First-principles data

Cu(CH3N(CH3)CH2C(CH3)O) adsorbed on Al/Cu-terminated η2-CuAl(001) (axes b < c < a) was studied in rev-vdW-DF2, where its shortest Cu_ads–Cu_surf distance equals 2.40 Å, its shortest adsorbate-to-substrate Cu–Al bond distance equals 2.45 Å, its shortest adsorbate-to-substrate C–Al bond distance equals 2.15 Å, its shortest adsorbate-to-substrate O–Al bond distance equals 1.77 Å, its maximum C-C bond length within the adsorbate equals 1.54 Å and its internal C-O bond length of the adsorbate equals 1.42 Å.
Within rev-vdW-DF2, Cu(P(CH3)3)Cp adsorbed on Al/Cu-terminated θ-CuAl2(101) (remark: a bond is so stretched that an adsorbate may be little more than its pieces; some starts fell apart, so it may be short-lived) is found to have a shortest Cu_ads–Cu_surf distance of 2.38 Å, a shortest adsorbate-to-substrate Cu–Al bond distance of 2.51 Å, a shortest adsorbate-to-substrate C–Al bond distance of 2.18 Å, an internal Cu-P bond length of the adsorbate of 2.26 Å, a maximum C-P bond length within the adsorbate of 1.84 Å and a maximum C-C bond length within the adsorbate of 1.45 Å.